crystal  space group  method  result
Sc2Co5GeB2  P4/mbm  DFT (r2SCAN)  saturation magnetic polarisation J$_s$ 0.11 T; spin polarization at E$_F$ 51 %
Pd$_2$MoO$_6$  P4$_2$/mnm  DFT (r2SCAN)  VB1–VB2 splitting in the spin channel of the VBM 0.00 eV